Calculated properties

crystal  symmetry  system  method  remark  result
CoPSe  P2_13, cubic  fixed RhPSe cell  HSE06  -  mean distance to the nearest neighbour 2.335 Å; mean distance from the Co site to its 6 nearest neighbours 2.419 Å
HfTi2Cu3 intermetallic  P-3m1, trigonal  fixed HfTi2Zn3 cell  r²SCAN  -  mean distance to the nearest neighbour 2.724 Å; mean distance from the Cu site to its first shell of neighbours 2.890 Å
In3Al2Sb2As3  R3m, rhombohedral  uniaxially strained by +2% along [1-100], zero transverse strain  r²SCAN  -  mean distance to the nearest neighbour 2.609 Å; shortest distance from Sb to its first shell of neighbours 2.669 Å; longest distance from Sb to its first shell of neighbours 2.847 Å
LaCoNiAs2 (lanthanum cobalt nickel arsenide)  I-4m2, tetragonal  uniaxially strained by -3% along [001], zero transverse strain  PBEsol  -  mean distance to the nearest neighbour 2.489 Å; shortest distance from La to its first shell of neighbours 3.162 Å; longest distance from La to its first shell of neighbours 3.181 Å
BaGeAs2O8  C2/m  +0.5% biaxial strain in the (001) plane  HSE06  doubtful: two programs disagree under PBEsol  mean distance to the nearest neighbour 1.782 Å; shortest distance from As to its first shell of neighbours 1.654 Å; longest distance from As to its first shell of neighbours 1.707 Å
NaMgAgF6 (sodium magnesium silver fluoride)  P312, trigonal  fixed NaMgCuF6 cell  r²SCAN  -  mean distance to the nearest neighbour 1.994 Å; mean distance from the Ag site to its 6 nearest neighbours 2.063 Å
Ru2Ni intermetallic  I4/mmm, tetragonal  fixed Ru2Pt cell  r²SCAN  -  mean distance to the nearest neighbour 2.664 Å; mean distance from the Ni site to its 12 nearest neighbours 2.737 Å
NbHfC (niobium hafnium carbide)  P3m1, trigonal  fixed NbWC cell  r²SCAN  -  mean distance to the nearest neighbour 2.163 Å; mean distance from the Hf site to its 3 nearest neighbours 2.201 Å
AgAlO2  P63/mmc  +2.25% uniaxial strain along [1-100], other dimensions held  r²SCAN  -  mean distance to the nearest neighbour 1.969 Å; shortest distance from Al to its first shell of neighbours 1.921 Å; longest distance from Al to its first shell of neighbours 1.949 Å
ScMo2Si2 (scandium molybdenum silicide)  P4/mbm, tetragonal  fixed ScNb2Si2 cell  r²SCAN  -  mean distance to the nearest neighbour 2.596 Å; mean distance from the Mo site to its 6 nearest neighbours 2.659 Å
BaCaPtO3 (barium calcium platinum oxide)  C2/m, monoclinic  fixed BaSrPtO3 cell  HSE06  -  mean distance to the nearest neighbour 2.190 Å; mean distance from the Ca site to its 7 nearest neighbours 2.567 Å
YLuPAsO8  I-4m2, tetragonal  fixed YLuVAsO8 cell  r²SCAN  -  mean distance to the nearest neighbour 1.744 Å; mean distance from the P site to its 4 nearest neighbours 1.555 Å
RbPbIrH6  P3m1  on the lattice of CsPbIrH6  r²SCAN  -  mean distance to the nearest neighbour 1.892 Å; mean distance from the Rb site to its 9 nearest neighbours 3.021 Å
Mg3Zn2Te5 (magnesium zinc telluride)  I-4m2, tetragonal  fixed Cd3Zn2Te5 cell  HSE06  -  mean distance to the nearest neighbour 2.750 Å; mean distance from the Mg site to its 4 nearest neighbours 2.811 Å
scheelite-type BaWO4  I4_1/a, tetragonal  +3.6% shear deformation between [110] and [001]  HSE06  -  mean distance to the nearest neighbour 1.932 Å; shortest distance from W to its first shell of neighbours 1.775 Å; longest distance from W to its first shell of neighbours 1.777 Å
In2Ga2S3Se  Cm, monoclinic  under biaxial strain of +3% in the (100) plane, other dimensions fixed  r²SCAN+D3(BJ)  -  mean distance to the nearest neighbour 2.416 Å; shortest distance from Ga to its first shell of neighbours 2.331 Å; longest distance from Ga to its first shell of neighbours 2.627 Å
FeSi2 (iron silicide)  P4_2/mnm, tetragonal  fixed FeGe2 cell  r²SCAN  -  mean distance to the nearest neighbour 2.306 Å; mean distance from the Si site to its 3 nearest neighbours 2.310 Å
CoGa2 intermetallic  P4/mmm, tetragonal  under biaxial strain of +2% in the (110) plane, other dimensions fixed  r²SCAN  -  mean distance to the nearest neighbour 2.460 Å; shortest distance from Co to its first shell of neighbours 2.460 Å; longest distance from Co to its first shell of neighbours 2.677 Å
In6NP4As  R3, rhombohedral  under biaxial strain of +2% in the (0001) plane, other dimensions fixed  r²SCAN  -  mean distance to the nearest neighbour 2.430 Å; shortest distance from P to its first shell of neighbours 2.541 Å; longest distance from P to its first shell of neighbours 2.614 Å
TaVN2 (tantalum vanadium nitride)  P31m, trigonal  fixed TaNbN2 cell  PBEsol  -  mean distance to the nearest neighbour 2.051 Å; mean distance from the V site to its first shell of neighbours 2.108 Å
GaAl2P2As  I-4m2, tetragonal  uniaxially strained by +4.5% along [110], zero transverse strain  r²SCAN  -  mean distance to the nearest neighbour 2.422 Å; shortest distance from P to its first shell of neighbours 2.411 Å; longest distance from P to its first shell of neighbours 2.418 Å
CaNb2O6 (calcium niobium oxide)  C2/m, monoclinic  under biaxial strain of +1% in the (001) plane, other dimensions fixed  r²SCAN  -  mean distance to the nearest neighbour 1.919 Å; shortest distance from O to its first shell of neighbours 1.806 Å; longest distance from O to its first shell of neighbours 2.232 Å
CaAuHg3 intermetallic  I4mm, tetragonal  fixed CaAuZn3 cell  r²SCAN  -  mean distance to the nearest neighbour 2.635 Å; mean distance from the Hg site to its first shell of neighbours 2.728 Å
MgCd2F6 (magnesium cadmium fluoride)  P-31m, trigonal  fixed MgZn2F6 cell  r²SCAN  -  mean distance to the nearest neighbour 1.937 Å; mean distance from the Cd site to its 6 nearest neighbours 2.134 Å